Simulation summary

compound	symmetry	case	theory	remark	result
TaWMo2N4	P-3m1	at 3 GPa	DFT-LDA	-	density of states within about 0.2 eV of the Fermi energy 0.324 states/eV per atom
VSe	P63/mmc	+2% uniaxial strain along [0001]	WC	not the ground state	density of states within about 0.2 eV of the Fermi energy 1.024 states/eV per atom; mean carrier speed at the Fermi energy 2.265 10⁵ m/s; spin polarization near the Fermi level 60.72 %; maximum site-projected spin moment 2.306 μ_B
PbSn	Pmna	-	DFT-LDA	-	density of states within about 0.2 eV of the Fermi energy 0.139 states/eV per atom
Sn2Si2CGe3	Amm2	at 2 GPa	SCAN	-	density of states within about 0.2 eV of the Fermi energy 0.113 states/eV per atom
Hf3Ru2Pd	P4/mmm	-	HSE	-	density of states within about 0.2 eV of the Fermi energy 0.506 states/eV per atom
NbTa3	Immm	at 8 GPa	rVV10	-	density of states within about 0.2 eV of the Fermi energy 1.367 states/eV per atom; mean carrier speed at the Fermi energy 4.453 10⁵ m/s
ZnCuAl	Ama2	-	GGA-PBEsol	-	density of states within about 0.2 eV of the Fermi energy 0.155 states/eV per atom; unscreened plasma energy averaged over polarisation directions 4.650 eV; ⟨ρλ⟩ (orientational average) 20.99 10⁻¹⁶ Ω m²
In8SnPb	C2/m	-2.4% biaxial strain in the (010) plane, other dimensions held	GGA-PBEsol	-	density of states within about 0.2 eV of the Fermi energy 0.430 states/eV per atom; strain-induced change in total energy 9.753 meV/atom; mean biaxial stress (tension positive) -2.671 GPa